First-principles data

Calculations on tetragonal bismuth tantalate (I4_1/amd) with r²SCAN (remark: doubtful: it includes the strain energy of another functional's geometry) yield an energy relative to the Cmmm structure of -1.11 meV/atom.